DFT results

formula	symmetry	case	functional	remark	result
gas-phase electron-impact dissociative ionization GaH + e⁻ → H⁺ + Ga + 2e⁻	-	-	CCSD(T)//ωB97X-D3(BJ)	not checked against measurements	thermochemical threshold energy at 0 K 16.40 eV
the reaction CHNH2* → CNH2* + H* on Si-terminated C49-TiSi2(021) (axes a < c < b)	-	-	harmonic transition-state theory on r2SCAN+rVV10//rev-vdW-DF2	the same calculation in rev-vdW-DF2 missed its lab check on barriers	log10 of the forward rate constant in s⁻¹ (200 °C) 4.3; log10 of the forward rate constant in s⁻¹ (300 °C) 5.9; log10 of the forward rate constant in s⁻¹ (400 °C) 7.0; log10 of the backward rate constant in s⁻¹ (300 °C, per site at unit coverages) 5.4
Mg substituted at the Ti position in non-crystalline Ti42Si8N50	-	arithmetic mean over sites	RPBE on r2SCAN geometries	not checked against measurements; a learned potential made the glass	substitution energy (against bulk Mg and bulk Ti) 1.10 eV
Ni2Si (dinickel silicide)	Pnma	H diffusing interstitially, over-barrier hopping only, D_min direction [100]	RPBE + harmonic transition-state theory on rescaled r2SCAN geometries and vibrations	not checked against measurements; reaching this path from the most stable site may cost more	log10 of the diffusivity in m²/s (100 °C) -12.3; log10 of the diffusivity in m²/s (400 °C) -9.5; log10 of the diffusivity in m²/s (800 °C) -8.3; activation energy of diffusion (Arrhenius slope at 400 °C) 0.45 eV; log10 of the diffusion prefactor D0 in m²/s (400 °C) -6.1
gaseous RuH(PF3)3⁺	-	singlet, cation of: hydridotris(trifluorophosphine)ruthenium	ωB97X-D3(BJ)	-	largest P-Ru-P angle 168 degrees
the gas-phase dissociative electron attachment e⁻ + dmbd → CH3C(CH2)C(CH)CH3 + H⁻	-	parent molecule: 2,3-dimethyl-1,3-butadiene	CCSD(T)//ωB97X-D3(BJ)	not checked against measurements	thermochemical threshold energy at 0 K 4.03 eV
α-quartz SiO2(0001) with 9.7 F per nm²	-	recoil ejection of F from the surface, kick along the outward normal to the F atom, which has 1 F-Si bond to the surface and is outermost, 1.44 nm² cell at 0 K	PBEsol on r2SCAN geometries	not checked against measurements	frozen-atom removal energy (to take neutral F far away with every atom frozen) 7.32 eV
Al(CH3)3 + SiH2 → Al(SiH2CH3)(CH3)2 (insertion, gas phase)	-	-	ωB97M-V//ωB97X-D3(BJ)	-	reaction enthalpy at 298 K -208.1 kJ/mol; Gibbs energy of reaction at 100 °C and 1 bar -158.1 kJ/mol; Gibbs energy of reaction at 200 °C and 1 bar -144.3 kJ/mol; Gibbs energy of reaction at 300 °C and 1 bar -130.5 kJ/mol; Gibbs energy of reaction at 400 °C and 1 bar -116.9 kJ/mol
gas-phase ion-pair formation e⁻ + n-C3F7OCF=CF2 → CF2OCFCF2⁺ + C2F5⁻ + e⁻	-	parent molecule: perfluoro(propyl vinyl ether)	PBE0-D3(BJ)//ωB97X-D3(BJ)	not checked against measurements	thermochemical threshold energy at 0 K 9.93 eV
gas-phase dissociation SiMe3(NHSiMe3)⁺ → SiMe3 + NHSiMe3⁺ (rearranged)	-	-	ωB97M-V//ωB97X-D3(BJ)	not checked against measurements	dissociation energy at 0 K 2.36 eV
P occupying Si sites at the coincidence-lattice interface of B20-structured CoSi(001) against Ti-terminated TiN(111)	-	one impurity atom per 1.15 nm², near-coincidence match of 6:15 surface cells, in-plane rotation 0°, misfit accommodated by straining TiN 1.5% and -2.4%	r2SCAN meta-GGA	not checked against measurements; an idealized interface, with no sites tried inside the TiN; the host has moments that may be an artifact; the interface was relaxed in a higher electronic state	segregation energy from a substitutional site in bulk CoSi (negative if bound) (most stable site) -0.94 eV
SiC (silicon carbide)	P6_3mc	Ni interstitial at the C-core 90° basal Shockley partial dislocation, 4H polytype, Burgers vector 1/3⟨1-100⟩, line along ⟨11-20⟩, glide plane (0001), core structure: glide set, with the double-period reconstruction, one defect per 12.3 Å of line	r2SCAN meta-GGA	-	distance from Ni to its nearest atom (in the bulk, charge 0) 1.98 Å; Löwdin charge of Ni (in the bulk, charge 0) 0.68 e; relaxation volume (in the bulk, charge 0) 8.6 Å³